Calculated properties

* O vacancy with added 2 H near the interface of SiO2 on Si(001) (model 3), 5.6 Å into the amorphous SiO2 from interface 1: HSE06 hybrid DFT (remark: one site in one model) net spin polarization N↑ − N↓ in charge state 0 0.00 μB
* bare Ru(0001), gain peak (mostly the antisymmetric deformation of CH3 bonded to N; the highest in wavenumber of 3 such) in the infrared difference spectrum (after less before, reacting groups only, field normal to the surface, 20 cm-1 line width) of the step Hf(NMe2)4 → Hf(NMe2)3* + NMe2*, 1.0 nm² cell: r2SCAN+rVV10 (remark: such values missed their lab check in r2SCAN+rVV10; the product may have lower forms) wave number (harmonic) 1483 cm^-1
* Sn diffusion along the coincidence interface of Cu(111) with Si-terminated 3C-SiC(111), matched at 13:9 surface cells, rotated by 13.9°, SiC strained by -1.4% and -1.4%: DFT (PBEsol) (remark: the same calculation in r2SCAN missed its lab check; an idealized interface) sum of migration energy along [-101] and any defect formation energy 1.71 eV, sum of migration energy along [1-21] and any defect formation energy 1.71 eV, activation energy difference relative to bulk diffusion, along the easiest direction -0.06 eV, Q_gb,min − Q_bulk + E_seg -0.26 eV
* hydroxylated wurtzite ZnO(0001), with 5.6 bridging OH per nm², surface O atom (bonded to Zn, and to Zn of the adsorbate; accepting an H bond from O; 0.7 Å above the adsorbate-free surface's top heavy atom) beside the adsorbed product of the step O-ZnEt* + H2O2 → O-Zn(OEt)* + H2O (earlier: ZnEt2 binds at O-H and loses Et as C2H6), coverage 0.92 per nm²: PBEsol ΔSCF on r2SCAN+rVV10 geometries (remark: its lab check passed, but had no case like this; the slab has an unscreened polarization field; the slab's own field lowers the top's lines by roughly 0.2 eV against the substrate's; the product may have lower forms) binding energy E_b of the oxygen 1s level with respect to the vacuum level of the surface without adsorbates (calibrated to one measured line) 531.90 eV, XPS chemical shift of O 1s from the substrate component -1.62 eV
* hydroxylated monoclinic HfO2(001), with 7.6 bridging OH per nm², after adding 7.6 HF per nm², one impact of a neutral 25 eV Ar atom, incident along the normal, aimed at a point 0.1 Å from the highest Hf atom, on a line that passes 0.70 Å from F at the top and 1.99 Å from H at the top, slab at 0 K: r2SCAN molecular dynamics (remark: one trajectory, not a mean) Ar projectile depth at deepest penetration (from the topmost host atom, positive downward) -0.11 Å, closest-approach distance r_min of the projectile to any fluorine atom 1.61 Å, closest-approach distance r_min of the projectile to any hydrogen atom 2.04 Å, closest-approach distance r_min of the projectile to any hafnium atom 2.15 Å, closest-approach distance r_min of the projectile to any oxygen atom 2.03 Å
* AlN in P63mc, interstitial Na at the threading mixed (a+c) dislocation, Burgers vector 1/3⟨11-23⟩, line along [0001], glide plane (1-100), lowest core structure found, one defect per 10.0 Å of line: HSE06 on r2SCAN geometries (remark: not checked against measurements) lowest-formation-energy charge state in the dislocation core, E_F at midgap 1 e, thermodynamically stable defect charge state in bulk, midgap Fermi level 1 e, charge transition level ε(+1/-1) at the dislocation core, relative to the bulk VBM 3.07 eV, charge transition level ε(-1/-3) at the dislocation core, relative to the bulk VBM 3.74 eV, bulk defect level (+1/-1) above E_v 5.30 eV
* WSe2, lattice Se atom given an initial recoil energy, 2H polytype, bonded to 3 W, 168-atom cell at 0 K, at r2SCAN+rVV10's lattice, kicked about 3° off [11-20], 47° from pointing at a bonded neighbour, on a line that passes 0.2 Å from the Se atom 3.3 Å ahead: r2SCAN molecular dynamics (remark: not checked against measurements; from the kinematics of one head-on collision with a free atom) lowest Xe ion impact energy that can deliver the threshold recoil for any residual damage 30.3 eV, minimum electron kinetic energy to reach the recoil threshold for any residual lattice damage 632 keV
* cubic RuSi in Pm-3m, Ta diffusion by exchange with a vacancy, on Si's site, paired with a vacancy of Si: RPBE on r2SCAN geometries (remark: not checked against measurements; activation energies built on it missed their lab check) migration energy for three-dimensional diffusion 4.11 eV, peak energy of the highest impurity–vacancy exchange step, measured from the most strongly bound impurity–vacancy pair 4.11 eV